{"formula": "an isolated pair of neutral H and Zr atoms", "case": "lowest electronic state found, relative to the separate atoms", "xc": "scalar-relativistic r2SCAN", "remark": "not checked against measurements", "pair interaction energy at an interatomic distance of 0.05 Å [eV]": 7663.1, "pair interaction energy at an interatomic distance of 0.07 Å [eV]": 4800.1, "pair interaction energy at an interatomic distance of 0.1 Å [eV]": 2815.7, "pair interaction energy at an interatomic distance of 0.125 Å [eV]": 1958.5, "pair interaction energy at an interatomic distance of 0.15 Å [eV]": 1422.8, "pair interaction energy at an interatomic distance of 0.2 Å [eV]": 824.9}